{"formula": "NiSe2", "sg": "C2/m", "case": "(001)-plane biaxial strain: +3.6%", "xc": "PBEsol+DMFT", "highest long-lived on-site d-electron moment in the paramagnetic (PM) phase [Bohr magnetons]": 0.213, "largest instantaneous d-electron local moment [Bohr magnetons]": 1.091, "quasiparticle mass enhancement": 1.322}